DFT results

Formula & Space group & System & Method & Lattice constant a [Å] & Lattice constant c [Å] & Mean distance from the doped site to its 3 nearest neighbours [Å] & Change in volume per atom [%] \\
\hline
BaCuSn & P63/mmc & Ni at the Cu position, 1 out of 8 & DFT (r2SCAN) & 4.498 & 10.28 & 2.529 & -0.662 \\